Computed values

1. freestanding (011)-oriented monoclinic ZrO2 (P21/c) thin film with a thickness of 8 cation layers, pristine surface, (2×1) cell: r2SCAN+rVV10 (remark: not checked against measurements) longitudinal surface stress along the 10.26 Å edge of the surface cell (negative if compressive) -1.31 N/m, surface stress component perpendicular to the 10.26 Å axis (positive in tension) 2.10 N/m, surface shear stress magnitude along the 10.26 Å cell vector 0.28 N/m